[r2SCAN] amorphous InZnO_x (In/Zn = 1/2), O atom (bonded to 1 In and 3 Zn; 3.17 Å from the defect) at interstitial H (charge +1; as a hydroxyl; nearest metals Zn at 2.5 Å, In at 2.5 Å, In at 2.7 Å, In at 2.7 Å and In at 2.8 Å) (remark: not checked against measurements; a learned potential made the glass; without the cell's charged background, about 0.2 eV higher per unit of positive charge; with the core hole its sign may differ): O 1s binding energy shift in the initial-state approximation, relative to the O mean in the pristine film = -0.08 eV, initial-state O 1s core-level shift (CLS) from the same atom's binding energy in the pristine structure = 0.18 eV
[r2SCAN] amorphous GaZnO_x (Ga/Zn = 1/2), O atom (bonded to 2 Ga and 1 Zn; 2.62 Å from the defect) at interstitial H (charge -1; as a hydroxyl; nearest metals Zn at 2.4 Å, Ga at 2.4 Å, Zn at 2.4 Å, Zn at 2.7 Å and Zn at 2.7 Å) (remark: not checked against measurements; a learned potential made the glass; metals trap two of the electrons, and in HSE06 such forms are almost never as stable as charge +1; without the cell's charged background, about 0.2 eV higher per unit of positive charge; with the core hole its sign may differ): O 1s binding energy shift in the initial-state approximation, relative to the O mean in the pristine film = 0.09 eV, initial-state O 1s core-level shift (CLS) from the same atom's binding energy in the pristine structure = 0.39 eV
[r2SCAN] amorphous InZnO_x (In/Zn = 1/3), O atom (bonded to 2 In and 2 Zn; 3.01 Å from the defect) at an O vacancy holding two H (charge 0; as two H on metals; the missing O was bonded to 1 In and 3 Zn; nearest metals Zn at 2.1 Å, Zn at 2.1 Å, Zn at 2.3 Å, In at 2.3 Å and Zn at 3.2 Å) (remark: not checked against measurements; a learned potential made the glass; with the core hole its sign may differ): O 1s binding energy shift in the initial-state approximation, relative to the O mean in the pristine film = 0.17 eV, initial-state O 1s core-level shift (CLS) from the same atom's binding energy in the pristine structure = 0.04 eV
[r2SCAN] InGaZnO4 (amorphous, quench rate = 3 K/ps), O atom (bonded to 2 Ga and 1 Zn; to 3 Ga and 1 Zn without the defect; 3.02 Å from the defect) at an O vacancy holding one H (charge +1; as H on metal; the missing O was bonded to 1 Ga and 3 Zn; nearest metals Ga at 1.8 Å, Zn at 1.9 Å, Zn at 2.9 Å, Zn at 3.1 Å and Ga at 3.3 Å) (remark: not checked against measurements; a learned potential made the glass; includes a lasting rearrangement of the glass; without the cell's charged background, about 0.2 eV higher per unit of positive charge; with the core hole its sign may differ): O 1s binding energy shift in the initial-state approximation, relative to the O mean in the pristine film = 0.56 eV, initial-state O 1s core-level shift (CLS) from the same atom's binding energy in the pristine structure = 0.00 eV